Calculated properties

| formula | space group | case | method | remark | log10 of the solubility in S atoms per host atom (100 °C) | log10 of the solubility in S atoms per host atom (400 °C) | log10 of the solubility in S atoms per host atom (800 °C) |
|---|---|---|---|---|---|---|---|
| TaN (tantalum mononitride) | P-62m | point defect S_i, S takes a site of N and pushes that atom out, under 1 bar of S2, if no compound forms | r²SCAN | not checked against measurements; the small cell strains the interstitial, raising its energy | -57.6 | -34.2 | -23.2 |